First-principles data

Task: estimate the DFT (r2SCAN) result for BaRh₃O₆ in Cmcm, orthorhombic.
Answer: theoretical density 6.09 g/cm^3, energy relative to the most stable decomposition products 1 meV/atom, cohesive energy per atom 4.96 eV atom⁻¹ and total DOS at the Fermi energy 0.34 per eV per atom

Task: estimate the DFT (r2SCAN) result for interstitial H in ZrMnNi4 in F-43m.
Answer: single-atom hydrogen binding energy in the host -0.20 eV, volume change on inserting one H atom 2.6 Å^3, difference in total cell magnetic moment (with minus without one interstitial H atom) -0.47 μB and net magnetic moment reduction caused by one added H atom 0.47 μB